AlPSe4 (I222) was studied in r²SCAN+rVV10, where its number of electrons in occupied 3p states per Al atom equals 1.6, its number of electrons in occupied 3p states per P atom equals 2.9, its number of electrons in occupied 4p states per Se atom equals 4.4 and its band center ε_4p − E_VBM of occupied Se states equals -2.39 eV.

C12H20BPSi (P21) was studied in hybrid DFT (HSE06), where its calculated band-gap energy equals 5.19 eV.

RhIrIn2 intermetallic (P4/mmm) was studied in DFT (r2SCAN), where its total DOS at the Fermi energy calculated with SOC equals 0.44 per eV per atom.

HgZnS2 (mercury zinc sulfide) (Pnma) was studied in r²SCAN+rVV10, where its number of electrons in occupied 5d states per Hg atom equals 9.9, its band center ε_5d − E_VBM of occupied Hg states equals -6.64 eV, its number of electrons in occupied 3d states per Zn atom equals 10, its band center ε_3d − E_VBM of occupied Zn states equals -6.41 eV, its number of electrons in occupied 3p states per S atom equals 5.1 and its band center ε_3p − E_VBM of occupied S states equals -2.75 eV.

Within DFT (r2SCAN), MgZr2In intermetallic (I4/mmm) is found to have a Zr 4d partial density of states at the Fermi level per eV per Zr atom of 1.14, an In 5s partial density of states at the Fermi level per eV per In atom of 0.010 and an In 5p partial density of states at the Fermi level per eV per In atom of 0.36.

NiPd2Cu2 intermetallic (C2/m) was studied in DFT (r2SCAN), where its average QTAIM charge of Ni equals 0.23 e, its average QTAIM charge of Pd equals -0.29 e and its average QTAIM charge of Cu equals 0.18 e.

Within DFT (r2SCAN), Sr3Au4 intermetallic (R-3) is found to have a plasma frequency of 3.22 eV, a v_F,rms of 5.09 ×10⁵ m/s, a product of electrical resistivity ρ and carrier mean free path λ of 25.6 ×10⁻¹⁶ Ω m², a smallest principal plasma frequency of 3.03 eV, a maximum plasma energy ħω_p of 3.58 eV and a product of resistivity and electron mean free path along the most favourable axis of 21.4 ×10⁻¹⁶ Ω m².

Within r²SCAN+rVV10, RbLiHgS2 (rubidium lithium mercury sulfide) (I-4m2) is found to have a Hg–S nearest-neighbor distance of 2.56 angstrom, a Li–S nearest-neighbor distance of 2.56 angstrom and a Rb–S nearest-neighbor distance of 3.52 angstrom.

Sc3HfAg2 intermetallic (P4/mmm) was studied in DFT (r2SCAN), where its total magnetic moment per atom equals 0.00 μB per atom.

Sr8AuN2 (C2/m) was studied in r²SCAN+rVV10, where its number of electrons in occupied 5d states per Au atom equals 9.9, its centroid of the occupied Au 5d PDOS (E_F = 0) equals -4.97 eV, its number of electrons in occupied 2p states per N atom equals 4.8 and its centroid of the occupied N 2p PDOS (E_F = 0) equals -2.03 eV.

Within DFT (r2SCAN), La2Rh4AuSb3 (lanthanum rhodium gold antimonide) (P-4m2) is found to have a total DOS at the Fermi energy calculated with SOC of 0.48 per eV per atom.

C6H14O9 (C2/c) was studied in r²SCAN+rVV10, where its B/G ratio equals 2.19, its v_l equals 4.35 km/s, its S-wave velocity V_S equals 2.32 km/s, its Debye-averaged speed of sound equals 2.59 km/s, its Debye temperature (Θ_D) equals 389 K and its lower limit of lattice thermal conductivity equals 1.3 W/mK.